{"compound": "MnSnI4", "space_group": "C2/m", "method": "r2SCAN+rVV10", "compression modulus [GPa]": 17}